the Sr-Ni-Sn compound SrNiSn3 (I4mm) (relaxed using the r2SCAN functional) was studied in r2SCAN, where its ballistic conductance per unit area across the (001) plane equals 0.316 ×10¹⁵ S/m², its ballistic conductance per unit area across the (100) plane equals 0.394 ×10¹⁵ S/m², its ballistic conductance per unit area across the (110) plane equals 0.391 ×10¹⁵ S/m², its ballistic conductance per unit area across the (101) plane equals 0.392 ×10¹⁵ S/m² and its ballistic conductance per unit area across the (111) plane equals 0.392 ×10¹⁵ S/m².

The reaction SiHCl3(g) → SiHCl2* + Cl* (dissociative adsorption; SiHCl2 goes to the Si atom and Cl to the Ga atom) at the two atoms of one dimer (bare Si and bare Ga) on otherwise H-covered Si(001)-2×1 (2.36 nm² cell) was studied in transition-state theory on rev-vdW-DF2//r2SCAN+rVV10 (remark: r2SCAN+rVV10 missed its lab check on barriers), where its log10(k/s⁻¹) from the adsorbed state at 800 °C equals 10.2 and its log10(k/s⁻¹) from the adsorbed state at 1000 °C equals 10.5.

An ordered monolayer of the phosphonic acid C2H7O3P (R-PO(OH)2 → RPO3H* + H*, R = ethyl, H* on a surface anion) on pristine (101) face of TiO2 in the anatase structure (coverage 3.45 molecules nm⁻², 2 per surface cell) was studied in rev-vdW-DF2 (remark: this kind of calculation missed its lab check; such changes were mostly too negative), where its work function shift relative to the uncoated surface, from the vacuum potential step in the absence of band bending equals -1.52 eV.

Within HISS, an O vacancy with added N near the interface of amorphous Al2O3 on amorphous InGaZnO4 (0.7 Å into the amorphous InGaZnO4 from interface 2) (remark: one site in one model; shallow levels aren't counted; includes a wider rearrangement of the stack) is found to have a stable defect charge at EF − EV = 0, with EV that of a-InGaZnO4 of 3 e and a stable charge state with the Fermi level at the conduction band minimum of a-InGaZnO4 of -1 e.

molybdenum-doped P6₃mc ZnO with 2.08% substitution on the zinc sublattice (8.8×10²⁰ dopant atoms/cm³) (non-SOC calculation, ordered array of neutral impurities, host at its undoped r2SCAN lattice constants) was studied in r2SCAN (remark: not checked against measurements), where its carrier group velocity at the Fermi surface divided by that of the pristine host band, corrected for the array's zone folding equals 0.96, its Fermi-surface spectral weight of the unfolded band equals 95 %, its Mo-projected weight of the band at EF equals 1.7 % and its projected weight of the undoped band on the atom to be replaced, at the Fermi surface equals 0.9 %.

Within r2SCAN+rVV10, the band of the Ge-H stretch of GeH2 bonded to two Si (4 modes per cell) at the reacting site before the step H* + H* → H2(g) (with one atom from each of two neighbouring top atoms that aren't dimerised (GeH-H and GeH-H); each site atom also has an outer H) on H-covered Si(001)-2×1 (2.4 nm² cell) (remark: not checked against measurements; this method's intensities are noisy on Si and Ge, and weak ones by twofold or more) is found to have an IR intensity per cell with the field normal to the surface of 36 km/mol.

A freestanding [110]-oriented nanowire, 1.34 nm in diameter, of nickel silicide (NiSi2) (Fm-3m) (41-atom Ni14Si27 repeat unit, axial transport at 300 K) was studied in PBEsol on rescaled r2SCAN geometries (remark: not checked against measurements), where its ballistic conductance at -0.2 eV relative to the Fermi level equals 8.73 G₀, its ballistic conductance at -0.1 eV relative to the Fermi level equals 7.45 G₀, its ballistic conductance at +0.1 eV relative to the Fermi level equals 9.57 G₀ and its ballistic conductance at +0.2 eV relative to the Fermi level equals 10.2 G₀.

the reaction HF + SiH2(NH2)(NHSiH3) → SiH2F(NH2) + SiH3(NH2) in aqueous solution (1 M undissociated species in pure water, implicit solvent only) was studied in PBE0-D3(BJ)/SMD//B3LYP-D4 (remark: checked against only a few measurements; the continuum hydrates HF too weakly), where its Gibbs free energy of reaction at 25 °C equals -74.0 kJ mol⁻¹.

50% Zr-substituted polar orthorhombic HfO2 (Pca21) with layer-by-layer dopant filling of adjacent cation planes normal to b (Hf16Zr16O64 cell at its equilibrium lattice parameters) was studied in r2SCAN+rVV10, where its effective number of nearest neighbors of Zr equals 6.8, its average bond distance of Zr to its bonded neighbors equals 2.146 Å, its effective number of nearest neighbors of Hf equals 6.8, its average bond distance of Hf to its bonded neighbors equals 2.132 Å, its effective number of nearest neighbors of O equals 3.4 and its average bond distance of O to its bonded neighbors equals 2.138 Å.

the dissociation step *NH2NH → *NH2 + *NH on the (10-11) facet of Ru was studied in non-spin-polarized r2SCAN+rVV10//rev-vdW-DF2 in VASP (remark: the same calculation in rev-vdW-DF2 missed its lab check; these minima needn't be the lowest), where its Ea (forward, from the last local minimum before the TS) equals 0.606 eV and its barrier of the reverse reaction from the nearest minimum on the product side of the transition state equals 2.249 eV.

the gas-phase dissociation BH(OEt) → BH + OEt was studied in B2GP-PLYP-D3(BJ)//ωB97X-D3(BJ) (remark: not checked against measurements; a structure keeps a stray imaginary mode), where its bond dissociation energy at 0 K equals 5.21 eV.

A (201) slab of scandium silicide (ScSi) (Cmcm) (axes: 4.0 × 9.9 × 3.7 Å) was studied in optB88-vdW//rev-vdW-DF2 (remark: not checked against measurements), where its E_vac − EF equals 3.86 eV.